r2SCAN run on Nb₆RhAl(111) (Pm3̄, #200) finished: surface energy σ = 2.4 J/m^2
r2SCAN run on Au₂Be(105) (I4/mmm, #139) finished: surface energy σ = 1.0 J/m^2
r²SCAN+rVV10 run on HfTeS (P2/m), (20-1) surface finished: surface energy σ = 0.1 J/m^2
r2SCAN run on Pb4Zr3TiO12 (Cm), (010) surface finished: surface energy σ = 1.2 J/m^2
r²SCAN+rVV10 run on AuSbTe(001) (C2/m, #12) finished: surface energy σ = 0.5 J/m^2
r2SCAN run on α-Zr₅Si₄(112) finished: surface energy σ = 2.1 J/m^2
r²SCAN+rVV10 run on CsW₂(NO₂)F₁₄(012̄) (P1̄, #2) finished: surface energy σ = 0.1 J/m^2
r²SCAN+rVV10 run on Sb₅Se₈(211) (F4̄3m, #216) finished: surface energy σ = 0.2 J/m^2